## orthorhombic Ag-In compound AgIn [Imma]
DFT-PBEsol results
D_calc: 9.119 g cm⁻³
mean distance to the closest neighbouring atom: 2.863 Å
unit cell dimension a: 3.056 Å
lattice parameter b: 4.805 Å
average distance from the Ag site to its 10 nearest neighbors: 2.958 Å

## monoclinic hafnium tantalum nitride HfTaN [Pm]
DFT (r2SCAN) results
D_calc: 14.62 g cm⁻³
mean distance to the closest neighbouring atom: 2.182 Å
unit cell dimension a: 5.558 Å
lattice parameter b: 3.074 Å
c lattice constant: 9.930 Å
β (conventional cell): 90.20 °

## orthorhombic titanium molybdenum silicide TiMoSi4 [F222]
DFT-PBEsol results
D_calc: 5.248 g cm⁻³
mean distance to the closest neighbouring atom: 2.504 Å
unit cell dimension a: 4.651 Å
lattice parameter b: 8.176 Å
c lattice constant: 8.525 Å
average distance from the Mo site to its 10 nearest neighbors: 2.644 Å

## rhombohedral SrBaNI [R3m]
DFT-PBEsol results
D_calc: 5.328 g cm⁻³
mean distance to the closest neighbouring atom: 2.881 Å
unit cell dimension a: 4.054 Å
c lattice constant: 24.03 Å
average distance from the I site to its 6 nearest neighbors: 3.512 Å

## tetragonal strontium ruthenium tin oxide Sr2RuSnO6 [P4/mcc]
DFT-PBEsol results
D_calc: 6.464 g cm⁻³
mean distance to the closest neighbouring atom: 2.108 Å
unit cell dimension a: 5.601 Å
c lattice constant: 8.042 Å

## tetragonal tantalum tungsten oxide TaWO4 [I-4m2]
DFT (r2SCAN) results
D_calc: 10.55 g cm⁻³
mean distance to the closest neighbouring atom: 1.992 Å
unit cell dimension a: 3.983 Å
c lattice constant: 8.504 Å
average distance from the Ta site to its 6 nearest neighbors: 2.036 Å

## tetragonal barium lanthanum silver oxide Ba2LaAg3O6 [P4/mmm]
DFT-PBEsol results
D_calc: 6.688 g cm⁻³
mean distance to the closest neighbouring atom: 2.229 Å
unit cell dimension a: 4.093 Å
c lattice constant: 12.35 Å
average distance from the La site to its 8 nearest neighbors: 2.549 Å

## zinc blende Si0.5Ge0.5
DFT-PBE results
D_calc: 3.783 g cm⁻³
mean distance to the closest neighbouring atom: 2.430 Å
unit cell dimension a: 5.613 Å
minimum nearest-neighbour distance for Si: 2.430 Å

## cubic lead niobium oxide PbNbO3 [Pm-3m]
DFT-PBE results
D_calc: 8.490 g cm⁻³
mean distance to the closest neighbouring atom: 2.211 Å
unit cell dimension a: 4.083 Å
average distance from the Nb site to its 6 nearest neighbors: 2.042 Å

## rhombohedral Ti-Mo compound TiMo [R-3m]
DFT-PBE results
D_calc: 7.322 g cm⁻³
mean distance to the closest neighbouring atom: 2.695 Å
unit cell dimension a: 3.031 Å
c lattice constant: 12.30 Å
minimum nearest-neighbour distance for Mo: 2.695 Å

## trigonal indium gallium aluminum arsenide InGaAl4As6 [P3m1]
DFT-PBEsol results
D_calc: 4.333 g cm⁻³
mean distance to the closest neighbouring atom: 2.466 Å
unit cell dimension a: 4.061 Å
c lattice constant: 19.91 Å
average distance from the As site to its 4 nearest neighbors: 2.489 Å

## MgCd2Se3 [I-4m2]
DFT-PBE results
D_calc: 4.670 g cm⁻³
mean distance to the closest neighbouring atom: 2.641 Å
unit cell dimension a: 4.347 Å
c lattice constant: 18.29 Å
average distance from the Se site to its 4 nearest neighbors: 2.655 Å

## Ta3VSe10 [Pm]
DFT (LDA) results
D_calc: 6.266 g cm⁻³
mean distance to the closest neighbouring atom: 2.416 Å
unit cell dimension a: 7.932 Å
lattice parameter b: 4.972 Å
c lattice constant: 9.825 Å
β (conventional cell): 108.9 °

## orthorhombic calcium indium phosphide Ca3In2P4 [Pnnm]
DFT-PBEsol results
D_calc: 3.762 g cm⁻³
mean distance to the closest neighbouring atom: 2.667 Å
unit cell dimension a: 6.392 Å
lattice parameter b: 15.66 Å
c lattice constant: 4.176 Å
average distance from the P site to the atoms in its nearest-neighbour shell: 2.857 Å

## beta-Mg3As2 [P-3m1]
DFT-PBE results
D_calc: 3.425 g cm⁻³
mean distance to the closest neighbouring atom: 2.687 Å
unit cell dimension a: 4.296 Å
c lattice constant: 6.759 Å
average distance from the As site to its 7 nearest neighbors: 2.778 Å
expt.: a = 4.264, c = 6.738 Å (La2O3 type); Mg3As2 (cubic, Ia-3): density = 3.148 g/cm³ (298 K)

## hexagonal tungsten silicide WSi2 [P6/mmm]
DFT-PBEsol results
D_calc: 9.680 g cm⁻³
mean distance to the closest neighbouring atom: 2.512 Å
unit cell dimension a: 4.297 Å
c lattice constant: 2.575 Å
minimum nearest-neighbour distance for W: 2.575 Å
expt.: WSi2 (tetragonal MoSi2 type, I4/mmm): density = 9.88 g/cm³

## WTeSe6 [R-3]
DFT-PBE results
D_calc: 6.400 g cm⁻³
mean distance to the closest neighbouring atom: 2.574 Å
unit cell dimension a: 6.970 Å
c lattice constant: 14.53 Å
average distance from the Se site to its 2 nearest neighbors: 2.518 Å

## Al3SbAs2 [Imm2]
DFT-PBEsol results
D_calc: 3.929 g cm⁻³
mean distance to the closest neighbouring atom: 2.490 Å
unit cell dimension a: 4.126 Å
lattice parameter b: 12.38 Å
c lattice constant: 5.834 Å
average distance from the Sb site to its 4 nearest neighbors: 2.637 Å

## Ta4Co7Ge6 [Im-3m]
DFT-PBEsol results
D_calc: 11.67 g cm⁻³
mean distance to the closest neighbouring atom: 2.463 Å
unit cell dimension a: 7.649 Å
average distance from the Ta site to its 12 nearest neighbors: 2.725 Å

## Mg3Sb2P4 [P-43m]
DFT (r2SCAN) results
D_calc: 3.180 g cm⁻³
mean distance to the closest neighbouring atom: 2.637 Å
unit cell dimension a: 6.126 Å
average distance from the Mg site to its 4 nearest neighbors: 2.643 Å

## monoclinic gallium aluminum sulfide GaAlS3 [Cm]
DFT-PBEsol results
D_calc: 3.405 g cm⁻³
mean distance to the closest neighbouring atom: 2.292 Å
unit cell dimension a: 15.36 Å
lattice parameter b: 3.605 Å
c lattice constant: 6.963 Å
β (conventional cell): 102.7 °

## cubic tin lead zirconium oxide Sn2PbZrO6 [Fm-3m]
DFT-PBEsol results
D_calc: 7.243 g cm⁻³
mean distance to the closest neighbouring atom: 2.238 Å
unit cell dimension a: 8.337 Å
average distance from the Sn site to its 12 nearest neighbors: 2.948 Å

## tetragonal hafnium zirconium nitride HfZr2N3 [I4/mmm]
DFT-PBEsol results
D_calc: 9.570 g cm⁻³
mean distance to the closest neighbouring atom: 2.240 Å

## ScAlN2 [I-42d]
DFT (r2SCAN) results
D_calc: 3.370 g cm⁻³
mean distance to the closest neighbouring atom: 1.958 Å
unit cell dimension a: 4.668 Å
c lattice constant: 9.039 Å
minimum nearest-neighbour distance for Al: 1.913 Å